PBEsol run on Sn4SeS3 (Pm), -2.4% biaxial strain in the (010) plane finished: energy relative to the unstrained structure = 6.411 meV/atom, avg. in-plane stress (+ = tension) = -1.860 GPa
r2SCAN run on CdZnO2 (P3m1), +0.5% uniaxial strain along [1-100] finished: energy relative to the unstrained structure = 0.076 meV/atom, tension-positive uniaxial stress = 0.361 GPa
rigid-ion Morse (force field) run on columbite-type stannic oxide, -1.5% biaxial strain in the (100) plane finished: energy relative to the unstrained structure = 5.038 meV/atom, avg. in-plane stress (+ = tension) = -4.610 GPa
GAM run on Cu2HgSnS4 (I-42m), -3% uniaxial strain along [100] finished: energy relative to the unstrained structure = 2.630 meV/atom, tension-positive uniaxial stress = -1.163 GPa
r²SCAN+rVV10 run on Hf2SnS4Se2 (P3m1), -0.75% biaxial strain in the (0001) plane finished: energy relative to the unstrained structure = 1.486 meV/atom, avg. in-plane stress (+ = tension) = -1.283 GPa
r2SCAN run on Ca2B2SiO7 (P-421m), -1% uniaxial strain along [100] finished: energy relative to the unstrained structure = 0.957 meV/atom, tension-positive uniaxial stress = -2.704 GPa
HSE06 run on scheelite lutetium orthoniobate, +2.4% biaxial strain in the (001) plane (remark: doubtful: two programs disagree under PBEsol) finished: energy relative to the unstrained structure = 14.08 meV/atom
PBEsol run on silver aluminum disulfide (P3m1), +1% uniaxial strain along [11-20] finished: energy relative to the unstrained structure = 0.565 meV/atom, tension-positive uniaxial stress = 1.026 GPa
vdW-DF-C09 run on ZnNbF6 (Fm-3m), -0.5% biaxial strain in the (001) plane finished: energy relative to the unstrained structure = 0.664 meV/atom, avg. in-plane stress (+ = tension) = -1.451 GPa
SevenNet-0 (machine-learned potential) run on Cu4PbSiS4Se2 (Cm), -3.6% biaxial strain in the (001) plane, other dimensions held finished: energy relative to the unstrained structure = 22.07 meV/atom, avg. in-plane stress (+ = tension) = -4.574 GPa
r2SCAN run on FeTi2Si2 (P4/mbm), +1.5% biaxial strain in the (100) plane, other dimensions held (remark: doubtful) finished: energy relative to the unstrained structure = 5.973 meV/atom, avg. in-plane stress (+ = tension) = 4.905 GPa
EAM (force field) run on Fe4PtNi (P6/mmm), +1% biaxial strain in the (0001) plane finished: energy relative to the unstrained structure = 3.036 meV/atom, avg. in-plane stress (+ = tension) = 4.130 GPa